| formula | case | functional | remark | result |
|---|---|---|---|---|
| clean (110) facet of W | tetrakis(ethylmethylamido)hafnium adsorbed on a full inhibitor layer of butanethiol (bound by BuSH → C4H9S* + ½ H2; 6.1 per nm²), 1.48 nm² supercell | r²SCAN+rVV10 | - | smallest adsorbate–inhibitor H–H separation 2.22 Å; vertical position of the precursor's Hf atom relative to the topmost non-hydrogen atom of the unperturbed layer, positive above 4.6 Å; net Bader charge of the adsorbed molecule 0.01 e |
| bare Cu(111) | reaction TiBr4 → TiBr3* + Br* at a full inhibitor layer of aniline (bound by aniline → C6H6N* + ½ H2; 5.4 per nm²), less one molecule per cell,, 1.48 nm² cell | rev-vdW-DF2//r²SCAN+rVV10 | not checked against measurements; includes a rearrangement of the surface; the inhibitors move aside, over an unknown barrier | ΔE, separated reactants → adsorbed products -0.06 eV |
| amorphous HfO2 with 6.7 OH per nm² | reaction O-H* + HfCp(NMe2)3 → O-Hf(C5H5)(NMe2)2* + HNMe2 (HfCp(NMe2)3 = (cyclopentadienyl)tris(dimethylamido)hafnium) at a full inhibitor layer of 1,2,4-triazole (bound by triazole + OH* → C2H2N3* + H2O; 4.2 per nm²), less one molecule per cell,, 1.19 nm² cell | ωB97M-V//r²SCAN+rVV10 | not checked against measurements; a surface atom is drawn up, over an unknown barrier; one patch of a glass that a learned potential made | ΔE, separated reactants → adsorbed products -1.24 eV; overall energy change of reaction from isolated reactants to isolated products -0.64 eV |
| Ru(0001) with a (2×2) overlayer of 0.25 ML O in hcp hollow sites | reaction Ru(EtCp)2 → C14H17Ru* + H* (by C-H scission, with the H going to the surface's O; Ru(EtCp)2 = bis(ethylcyclopentadienyl)ruthenium) at a full inhibitor layer of aniline (bound by aniline → C6H6N* + ½ H2; 4.0 per nm²), less one molecule per cell,, supercell area 1.76 nm², p<sub>gas</sub> = 10 Pa | transition-state theory on optB88-vdW//r²SCAN+rVV10 | not checked against measurements; an unconfirmed saddle; with estimated vibrations | log10(k/s⁻¹) from the adsorbed state at 250 °C 3.0 |
| amorphous SiO2 with 4.1 OH per nm², carrying the product of O-H* + Mo(MeCp)(CO)2(NO) → O-Mo(CO)2(NO)* + MeCpH | reaction Mo(CO)2(NO)* + H2 → MoH(CO)2(NO)* + H* (with that H on an atom that held the fragment), 1.45 nm² supercell | r²SCAN+rVV10 | not checked against measurements; one patch of a glass that a learned potential made; the slab has a lower form | reaction barrier from the adsorbed state 0.98 eV; TS energy relative to separated reactants 0.67 eV; ΔE, separated reactants → adsorbed products 0.55 eV |
| amorphous Al<sub>2</sub>O<sub>3</sub> film surface with an areal OH density of 7.2/nm² | reaction O-[C8H11O2Si]* + MoCl5 → O-MoCl4* + [C8H11O2Si]Cl at a full inhibitor layer of trimethoxy(phenyl)silane (bound by SiPh(OMe)3 + H* → SiC8H11O2* + CH4O; 1.8 per nm²), less one molecule per cell,, supercell area 1.11 nm², p<sub>gas</sub> = 10 Pa | transition-state theory on r²SCAN+rVV10 | not checked against measurements; an unconfirmed saddle; one patch of a glass that a learned potential made; the slab has a lower form; with estimated vibrations | log10(A / s⁻¹) for the reaction from the adsorbed state at 400 °C 13.2; log10(k/s⁻¹) from the adsorbed state at 400 °C 3.6 |
| bare (100) face of TiN | reaction [CH3O]* + Mo(CO)6 → [CH3O]Mo(CO)5* + CO at a full inhibitor layer of trimethoxy(propyl)silane (bound by Si(nPr)(OMe)3 → SiC5H13O2* + CH3O*; 1.7 per nm²), less one molecule per cell,, 1.78 nm² supercell | optB88-vdW//r²SCAN+rVV10 | not checked against measurements; other bonds change too | ΔE, separated reactants → adsorbed products -1.40 eV; overall energy change of reaction from isolated reactants to isolated products -0.32 eV |
| native cobalt oxide, modelled as wurtzite CoO(0001) with 5.7 bridging OH/nm² | reaction O-[C4H12NSi]* + Hf(NMe2)4 → O-Hf(NMe2)3* + [C4H12NSi]NMe2 (Hf(NMe2)4 = tetrakis(dimethylamido)hafnium) at a full inhibitor layer of bis(dimethylamino)dimethylsilane (bound by SiMe2(NMe2)2 + H* → SiC4H12N* + C2H7N; 2.8 per nm²), less one molecule per cell,, 1.40 nm² supercell | HSE06-D3(BJ)//r²SCAN+rVV10 | not checked against measurements | overall energy change of reaction from isolated reactants to isolated products -0.24 eV |